Calculated properties

RbTl2NbSe4 (No. 121) (at 2 GPa) was studied in MACE-MPA-0 (machine-learned potential), where its wavenumber of the lowest-lying optical phonon at the Brillouin zone centre (negative if imaginary) equals 27.28 cm⁻¹. Within HISS, wurtzite GaN (P63mc) (+4.5% shear strain between [1-100] and [11-20]) is found to have a wavenumber of the lowest-lying optical phonon at the Brillouin zone centre (negative if imaginary) of 149.5 cm⁻¹. CaLaSe2 (No. 123) was studied in LDA, where its wavenumber of the lowest-lying optical phonon at the Brillouin zone centre (negative if imaginary) equals 80.05 cm⁻¹. Within r²SCAN, HfTiRuPtSb2 (No. 9) (+0.8% uniaxial strain along [010]) is found to have a wavenumber of the lowest-lying optical phonon at the Brillouin zone centre (negative if imaginary) of 94.11 cm⁻¹.